DFT results

With r²SCAN+rVV10, we obtain for a substitutionally disordered alloy of Zn0.625Mg0.375Se in P63mc, no. 186 a mixing enthalpy ΔH_mix of 13.2 meV per atom, an alloy interaction parameter of 0.113 eV per shared site, a calculated density of 4.50 g cm⁻³ and a relative volume deviation from Vegard's law of 0.0 %. Calculations on a substitutionally disordered alloy of Ca3SrIrO6 in R-3c, no. 167 with DFT (r2SCAN) yield a mixing enthalpy ΔH_mix of 9.1 meV per atom, an alloy interaction parameter of 0.134 eV per shared site, a total spin moment per atom of 0.09 μB per atom, a calculated density of 5.65 g cm⁻³ and a relative volume deviation from Vegard's law of 0.3 %. Calculations on a substitutionally disordered alloy of As2S1.125Se1.875 in P21/c, no. 14 with r²SCAN+rVV10 yield a mixing enthalpy ΔH_mix of 2.9 meV per atom, an alloy interaction parameter of 0.021 eV per shared site, a calculated density of 4.39 g cm⁻³ and a relative volume deviation from Vegard's law of 0.3 %. Calculations on a random alloy of CaMo0.5Fe0.5O3 in Pnma with r²SCAN+U yield a mixing enthalpy ΔH_mix of -115.3 meV per atom, an alloy interaction parameter of -2.305 eV per shared site, a calculated density of 4.70 g cm⁻³ and a relative volume deviation from Vegard's law of 2.2 %. Calculations on a substitutionally disordered alloy of IrMg0.75Al2.25 in P63/mmc, no. 194 with DFT (r2SCAN) yield a mixing enthalpy ΔH_mix of -61.9 meV per atom, an alloy interaction parameter of -0.440 eV per shared site, a calculated density of 7.05 g cm⁻³ and a relative volume deviation from Vegard's law of -0.4 %. Calculations on a substitutionally disordered alloy of TiZn1.5Ir1.5 in Pm-3m, no. 221 with DFT (r2SCAN) yield a mixing enthalpy ΔH_mix of -32.0 meV per atom, an alloy interaction parameter of -0.171 eV per shared site, a total spin moment per atom of 0.00 μB per atom, a calculated density of 12.59 g cm⁻³ and a relative volume deviation from Vegard's law of -0.7 %. Calculations on a substitutionally disordered alloy of Mg0.25Ni0.75O in Fm-3m, no. 225 with r²SCAN+U yield a mixing enthalpy ΔH_mix of -5.9 meV per atom, an alloy interaction parameter of -0.063 eV per shared site, a calculated density of 5.98 g cm⁻³ and a relative volume deviation from Vegard's law of -0.1 %. With r²SCAN+U, we obtain for a substitutionally disordered alloy of Ga0.75Fe1.25O3 in R-3c, no. 167 a mixing enthalpy ΔH_mix of 18.2 meV per atom, an alloy interaction parameter of 0.195 eV per shared site, a calculated density of 5.66 g cm⁻³ and a relative volume deviation from Vegard's law of 0.4 %. Calculations on a substitutionally disordered alloy of Bi0.7Lu1.3Sn2O7 in Fd-3m, no. 227 with DFT (r2SCAN) yield a mixing enthalpy ΔH_mix of -1.3 meV per atom, an alloy interaction parameter of -0.031 eV per shared site, a calculated density of 8.46 g cm⁻³ and a relative volume deviation from Vegard's law of 0.6 %. Calculations on a substitutionally disordered alloy of LuCo0.75V0.25O3 in Pnma, no. 62 with r²SCAN+U yield a mixing enthalpy ΔH_mix of -7.3 meV per atom, an alloy interaction parameter of -0.194 eV per shared site, a total spin moment per atom of 0.10 μB per atom, a calculated density of 9.05 g cm⁻³ and a relative volume deviation from Vegard's law of 0.7 %. Calculations on a substitutionally disordered alloy of In0.031B0.969P in F-43m, no. 216 with DFT (r2SCAN) yield a mixing enthalpy ΔH_mix of 58.8 meV per atom, an alloy interaction parameter of 3.946 eV per shared site, a calculated density of 3.11 g cm⁻³ and a relative volume deviation from Vegard's law of 0.1 %. Calculations on a random alloy of ZrGe0.1Si0.9O4 in I41/a with DFT (r2SCAN) yield a mixing enthalpy ΔH_mix of 1.7 meV per atom, an alloy interaction parameter of 0.115 eV per shared site, a calculated density of 5.24 g cm⁻³ and a relative volume deviation from Vegard's law of 0.0 %. With DFT (r2SCAN), we obtain for a substitutionally disordered alloy of Al3FeC3 in R-3m, no. 166 a mixing enthalpy ΔH_mix of 108.2 meV per atom, an alloy interaction parameter of 1.010 eV per shared site, a calculated density of 3.60 g cm⁻³ and a relative volume deviation from Vegard's law of 3.4 %. Calculations on a substitutionally disordered alloy of Rh0.062In0.938N in P63mc, no. 186 with DFT (r2SCAN) yield a mixing enthalpy ΔH_mix of 60.1 meV per atom, an alloy interaction parameter of 2.052 eV per shared site, a total spin moment per atom of 0.02 μB per atom, a calculated density of 6.88 g cm⁻³ and a relative volume deviation from Vegard's law of 0.7 %. With DFT (r2SCAN), we obtain for a substitutionally disordered alloy of BaBi0.25Zr0.75O3 in Pm-3m, no. 221 a mixing enthalpy ΔH_mix of 14.9 meV per atom, an alloy interaction parameter of 0.398 eV per shared site, a calculated density of 6.66 g cm⁻³ and a relative volume deviation from Vegard's law of -0.3 %. With DFT (r2SCAN), we obtain for a substitutionally disordered alloy of Sc1.25Y3.75Ge3 in P63/mcm, no. 193 a mixing enthalpy ΔH_mix of 24.9 meV per atom, an alloy interaction parameter of 0.213 eV per shared site, a calculated density of 5.26 g cm⁻³ and a relative volume deviation from Vegard's law of 0.5 %. With r²SCAN+rVV10, we obtain for a substitutionally disordered alloy of Sb1.267As0.733Te3 in R-3m, no. 166 a mixing enthalpy ΔH_mix of 8.0 meV per atom, an alloy interaction parameter of 0.086 eV per shared site, a calculated density of 6.26 g cm⁻³ and a relative volume deviation from Vegard's law of 0.8 %. Calculations on a substitutionally disordered alloy of Cu2HgSiSe0.417S3.583 in Pmn21, no. 31 with DFT (r2SCAN) yield a mixing enthalpy ΔH_mix of 2.3 meV per atom, an alloy interaction parameter of 0.049 eV per shared site, a calculated density of 5.35 g cm⁻³ and a relative volume deviation from Vegard's law of 0.0 %. Calculations on a substitutionally disordered alloy of ZnGe0.75Sn0.25As2 in I-42d, no. 122 with r²SCAN+rVV10 yield a mixing enthalpy ΔH_mix of 5.5 meV per atom, an alloy interaction parameter of 0.117 eV per shared site, a calculated density of 5.42 g cm⁻³ and a relative volume deviation from Vegard's law of 0.1 %. With DFT (r2SCAN), we obtain for a substitutionally disordered alloy of Zn0.857Mg0.143V2O6 in C2/m, no. 12 a mixing enthalpy ΔH_mix of 0.2 meV per atom, an alloy interaction parameter of 0.013 eV per shared site, a calculated density of 4.26 g cm⁻³ and a relative volume deviation from Vegard's law of 0.0 %. Calculations on a substitutionally disordered alloy of Zr0.5Sc0.5B12 in Fm-3m, no. 225 with DFT (r2SCAN) yield a mixing enthalpy ΔH_mix of -0.8 meV per atom, an alloy interaction parameter of -0.040 eV per shared site, a calculated density of 3.25 g cm⁻³ and a relative volume deviation from Vegard's law of -0.2 %. Calculations on a substitutionally disordered alloy of PtS1.52Te0.48 in P-3m1, no. 164 with r²SCAN+rVV10 yield a mixing enthalpy ΔH_mix of 43.7 meV per atom, an alloy interaction parameter of 0.359 eV per shared site, a calculated density of 7.97 g cm⁻³ and a relative volume deviation from Vegard's law of 5.4 %. Calculations on a substitutionally disordered alloy of Ti1.5Ta0.5AlC in P63/mmc, no. 194 with DFT (r2SCAN) yield a mixing enthalpy ΔH_mix of -22.4 meV per atom, an alloy interaction parameter of -0.239 eV per shared site, a calculated density of 6.00 g cm⁻³ and a relative volume deviation from Vegard's law of -0.2 %. Calculations on a random alloy of Zn0.875Ni0.125O in P63mc with DFT (r2SCAN) yield a mixing enthalpy ΔH_mix of 40.3 meV per atom, an alloy interaction parameter of 0.737 eV per shared site, a calculated density of 5.68 g cm⁻³ and a relative volume deviation from Vegard's law of 2.7 %.